Within PBE, a sheet of Nb$_{2}$Se$_{3}$S is found to have a mean density of states in a window of roughly ±0.2 eV centred on E$_{F}$ of 0.816 states/eV per atom.
delta-bismuth trioxide (Pn$\bar{3}$m) was studied in WC (remark: doubtful), where its mean density of states in a window of roughly ±0.2 eV centred on E$_{F}$ equals 0.374 states/eV per atom.
TiTaRu$_{2}$Si$_{4}$ (P2/m) was studied in PBEsol, where its mean density of states in a window of roughly ±0.2 eV centred on E$_{F}$ equals 0.519 states/eV per atom.
SbAgSn2Al2 (P-6m2) (at 1.5 GPa) was studied in PBE+D3 (remark: doubtful), where its mean density of states in a window of roughly ±0.2 eV centred on E$_{F}$ equals 0.338 states/eV per atom.
Ti$_{2}$GeSi$_{3}$ (Amm2) was studied in PBE, where its mean density of states in a window of roughly ±0.2 eV centred on E$_{F}$ equals 0.844 states/eV per atom.
GaNbSe$_{4}$ (P2/m) was studied in PBEsol, where its mean density of states in a window of roughly ±0.2 eV centred on E$_{F}$ equals 0.351 states/eV per atom.
Within PBE, RuCoNiSi$_{6}$ (P3m1) is found to have a mean density of states in a window of roughly ±0.2 eV centred on E$_{F}$ of 0.330 states/eV per atom.
Ru$_{2}$SbS (Pmm2) was studied in PBEsol, where its mean density of states in a window of roughly ±0.2 eV centred on E$_{F}$ equals 0.537 states/eV per atom and its mean carrier speed at the Fermi energy equals 3.609 10⁵ m/s.